strontium tellurate (SrTeO4) in P2/c, no. 13 by HISS+SOC → electron band mass 0.55 m_0
La4Hf3O12 in R-3 by PBEsol → electron band mass 1.47 m_0
BSb in P42/mnm by r2SCAN → electron band mass 0.36 m_0
Mg2Cd3SeTe4 in R3m by PBEsol → electron band mass 0.09 m_0
RbGeVCl6 in P312 by HSE06 (remark: doubtful) → electron band mass 4.02 m_0
Ag4ZnCdSi2S4Se4 in P1, no. 1 by r2SCAN → electron band mass 0.18 m_0
Ba3Sr3BiSb2Cl3 in Cm, no. 8 by rev-vdW-DF2 (remark: doubtful) → electron band mass 0.42 m_0
barium gallate (BaGa2O4) in Fd-3m, no. 227 by r2SCAN → electron band mass 0.30 m_0
La2YScO6 in R3, no. 146 by LDA (remark: doubtful) → electron band mass 0.74 m_0
In3SbS6 in P21/m, no. 11 by r2SCAN → electron band mass 0.48 m_0
Cs2SnCl4Br2 in I4/mmm, no. 139 by N12 → electron band mass 0.64 m_0
strontium diiodide (SrI2) in R-3m, no. 166, 2D sheet, 3-layer-thick film by mBEEF → electron band mass 0.62 m_0